DFT results

Formula; Case; Theory; Remark; Result
monoclinic (P21/c) ZrO2 with Al on 6.25% of cation sites and Cl on 3.12% of anion sites; zero pressure, one Zr30Al2O62Cl2 SQS; HSE06 on r2SCAN+rVV10 geometries; not checked against measurements; calculated band gap (counting any defect levels) 5.4 eV
Ca-site co-substituted CaTiO3 perovskite (1 Bi + 1 Na, 8-f.u. cell); configuration: lowest-energy found, stress: none, space group: Pm; DD-PBE0 on r2SCAN+rVV10 geometries; not checked against measurements; calculated band gap 3.4 eV
bilayer with PtSe2 below and PtSSe above, AbC BaC stacking, PtSSe layered Se-Pt-S from the bottom; stacking written from the bottom layer up, anion sites capitalized, lattice mismatch fully accommodated by strain; rev-vdW-DF2; not checked against measurements; calculated band gap 0.7 eV
polar orthorhombic (Pca21) Hf0.5Zr0.5O2 with Sc on 12.5% of the cation sites and W on 6.25% of the cation sites; stress-free, one quasi-random Hf13Zr13Sc4W2O64 cell; HSE06 on r2SCAN+rVV10 geometries; not checked against measurements; calculated band gap (counting any defect levels) 3.7 eV
t-ZrO2 (space group P42/nmc) with 3.12% Sr on cation sites, 1.56% compensating V_O and 1.56% uncompensated V_O, each per O site; zero pressure, one Zr31SrO62 SQS; HSE; not checked against measurements; calculated band gap (counting any defect levels) 2.3 eV
germanium-doped wurtzite ZnO (2.08% of the cation sites) with 2.08% compensating cation vacancies; zero pressure, one Zn46GeO48 SQS; HSE; this method missed its lab check; calculated band gap (counting any defect levels) 2.4 eV
w-AlN with 16.7% Y on the cation sublattice, ordered as complete columns parallel to c; unstrained Al40Y8N48 supercell; HSE06 on r2SCAN+rVV10 geometries; this method missed its lab check; calculated band gap (counting any defect levels) 4.5 eV
layered hexagonal AlN co-doped with 25 cat% Ca and 25 cat% Sn, held flat; zero pressure, one Al24Ca12Sn12N48 SQS; GGA-PBEsol; the same calculation in HSE06 missed its lab check; calculated band gap (counting any defect levels) 0.3 eV
rock-salt CaO with 2 Be for Ca in 16 formula units; one quasi-random cell, stress-free, space group P-1; HSE06 on r2SCAN+rVV10 geometries; not checked against measurements; calculated band gap 5.7 eV
polar orthorhombic (Pca21) Hf0.5Zr0.5O2 with Sc on 12.5% of the cation sites and Mo on 6.25% of the cation sites; stress-free, one quasi-random Hf13Zr13Sc4Mo2O64 cell; HSE; not checked against measurements; calculated band gap (counting any defect levels) 3.3 eV
Na-doped wurtzite Zn0.67Mg0.33O with 8.33% cation substitution and compensating O vacancies on 4.17% of O sites; zero pressure, one Zn28Mg16Na4O46 SQS; GGA-PBEsol; the same calculation in HSE06 missed its lab check; calculated band gap (counting any defect levels) 1.3 eV
neodymium-doped ZrO2 in the polar Pca2_1 phase, Nd on 6.25% of cation sites with compensating V_O on 1.56% of O sites; film orientation (111), biaxial strain -2%, one Zr30Nd2O63 SQS, switching path: uniform, via tetragonal; HSE06 on r2SCAN+rVV10 geometries; 4f levels left out; calculated band gap (at the transition state) 5.0 eV
8-formula-unit perovskite SrZrO3 cell containing 1 Zn in place of Zr and 1 vacant O site; energetically preferred among sampled configurations, mechanically free, P1 structure; DFT-LDA; not checked against measurements; calculated band gap 2.3 eV
wurtzite AlN with Hf on 6.25% of the cation sites and compensating vacancies on 2.08% of the cation sites; (0001) film at +2% biaxial strain, one quasi-random Al44Hf3N48 cell, uniform polarization reversal through the layered hexagonal structure; HSE06 on r2SCAN+rVV10 geometries; -; calculated band gap (at the transition state) 4.0 eV
halite-structure MgO with 1 Li on the Mg sublattice and 1 F on the O sublattice, 16 formula units per cell; lowest in energy of the arrangements tried, relaxed to σ_ij = 0, I4mm space group; HSE06 on r2SCAN+rVV10 geometries; not checked against measurements; calculated band gap 6.5 eV
antipolar orthorhombic Pbca ZrO2 with cation fractions of 9.38% gallium and 9.38% vanadium; zero pressure, one Zr26Ga3V3O64 SQS; r2SCAN+rVV10; not checked against measurements; calculated band gap (counting any defect levels) 2.1 eV
lanthanum-doped Hf0.25Zr0.75O2, monoclinic P21/c polymorph, 12.5% cation-site substitution, 3.12% of O sites vacant as compensation; zero pressure, one Zr21Hf7La4O62 SQS; HSE; not checked against measurements; calculated band gap (counting any defect levels) 5.2 eV
antipolar orthorhombic (Pbca) Hf0.5Zr0.5O2 with uncompensated vacancies on 3.12% of the O sites; clamped to the polar phase's (111) plane at 0% biaxial strain, in its own lowest orientation, one quasi-random Hf16Zr16O62 cell; r²SCAN; not checked against measurements; calculated band gap (counting any defect levels) 1.8 eV
polar orthorhombic (Pca21) ZrO2 with Mg on 6.25% of the cation sites and compensating vacancies on 3.12% of the O sites; (001) film at 0% biaxial strain, one quasi-random Zr30Mg2O62 cell, lowest unconstrained path found for polarization reversal in 32 formula units; HSE06 on r2SCAN+rVV10 geometries; the polar phase is strongly distorted; calculated band gap (at the transition state) 5.5 eV
polar orthorhombic (Pca21) ZrO2 with La on 6.25% of the cation sites and compensating vacancies on 1.56% of the O sites; (001) film at -3% biaxial strain, one quasi-random Zr30La2O63 cell, lowest unconstrained path found for polarization reversal in 32 formula units; HSE06 on r2SCAN+rVV10 geometries; -; calculated band gap (at the transition state) 5.0 eV
ZnO in the flat-layer P6_3/mmc-type hexagonal structure (planarity imposed), 8.33% of cation sites occupied by Be; Zn44Be4O48 SQS supercell, one configuration, coherent with wurtzite (0001) at 0% biaxial strain; HSE06 on r2SCAN+rVV10 geometries; this method missed its lab check; calculated band gap (counting any defect levels) 3.0 eV
antipolar orthorhombic Pbca HfO2 with cation fractions of 6.25% aluminum and 6.25% vanadium; zero pressure, one Hf28Al2V2O64 SQS; r2SCAN+rVV10; not checked against measurements; calculated band gap (counting any defect levels) 1.9 eV
AbC BcA-stacked parallel bilayer of CaBr2 with the CdI2 layer structure; site order: bottom to top, uppercase = anion; HSE06 on r2SCAN+rVV10 geometries; not checked against measurements; calculated band gap 6.1 eV
polar orthorhombic (Pca21) Hf0.5Zr0.5O2; (101) film at 0% biaxial strain, one quasi-random Hf16Zr16O64 cell, lowest unconstrained path found for polarization reversal in 32 formula units; HSE06 on r2SCAN+rVV10 geometries; -; calculated band gap (at the transition state) 5.7 eV
polar orthorhombic Hf0.5Zr0.5O2 (space group Pca2_1) with 12.5% of the cations replaced by La and 6.25% by W; no applied stress, one quasirandom Hf13Zr13La4W2O64 supercell, single-domain homogeneous reversal by way of the T phase (P4_2/nmc); HSE06 on r2SCAN+rVV10 geometries; -; calculated band gap (at the transition state) 4.0 eV
Sn-alloyed polar Pca2₁ ZrO2 with Sn on 6.25% of cation sites; coherent with the (001) plane of the polar phase at +2% biaxial strain, in its own most stable orientation, one SQS supercell (Zr30Sn2O64); HSE06 on r2SCAN+rVV10 geometries; not checked against measurements; calculated band gap (counting any defect levels) 5.4 eV
layered hexagonal AlN co-doped with 8.33 cat% Li and 16.7 cat% Ti, held flat; zero pressure, one Al36Ti8Li4N48 SQS; DFT-LDA; the same calculation in HSE06 missed its lab check; calculated band gap (counting any defect levels) 0.8 eV
wz-GaN:Mg,Zr with 8.33% Mg and 8.33% Zr as percentages of all cation sites; film orientation (0001), -2% biaxial strain, single quasi-random Ga40Mg4Zr4N48 supercell, lowest unconstrained path located for switching 48 formula units; HSE06 on r2SCAN+rVV10 geometries; -; calculated band gap (at the transition state) 3.1 eV
HfO2 in the polar orthorhombic Pca2_1 structure with Y replacing 12.5% and Ti replacing 6.25% of the cations, charge-balanced by vacancies on 3.12% of the O sites; stress-free, single Hf26Y4Ti2O62 special quasirandom structure, lowest-barrier path found without constraints for polarization reversal in 32 formula units; HSE06 on r2SCAN+rVV10 geometries; the polar phase is strongly distorted; calculated band gap (at the transition state) 4.7 eV
6-layer stack of BN in Ab Bc Ab Bc Ca Ab stacking; site order: bottom to top, uppercase = anion; HSE06 on r2SCAN+rVV10 geometries; not checked against measurements; calculated band gap 5.4 eV
rutile TiO2 with 2 Ti replaced by Zn and 4 by Sb in a supercell of 12 formula units; lowest arrangement found, stress-free, space group Cmmm; r2SCAN+rVV10; not checked against measurements; calculated band gap 2.1 eV
(Mg, Nb)-codoped t-HfO2 (P42/nmc) with dopants on 3.12% and 6.25% of cation sites, respectively; zero pressure, one Hf29Nb2MgO64 SQS; HSE06 on r2SCAN+rVV10 geometries; not checked against measurements; calculated band gap (counting any defect levels) 5.0 eV